{"compound": "TlInSb2", "space_group": "I-42d, tetragonal", "method": "r2SCAN+rVV10", "formation energy from the elements [eV/atom]": 0.0}